Simulation summary

* orthorhombic VSeS in Imma: r²SCAN bulk modulus 55 GPa